Simulation summary

an isolated pair of neutral Cu and Rb atoms, lowest electronic state found, relative to the separate atoms by scalar-relativistic PBE0 (remark: not checked against measurements) → interatomic potential at 2 Å 0.804 eV, interatomic potential at 2.2 Å -0.294 eV, interatomic potential at 2.4 Å -0.907 eV
an isolated pair of neutral Ar and Br atoms, lowest electronic state found, relative to the separate atoms by scalar-relativistic LDA (remark: not checked against measurements) → interatomic potential at 0.5 Å 1206.8 eV, interatomic potential at 0.6 Å 676.2 eV, interatomic potential at 0.7 Å 415.9 eV, interatomic potential at 0.8 Å 271.8 eV, interatomic potential at 0.9 Å 181.7 eV, interatomic potential at 1 Å 121.4 eV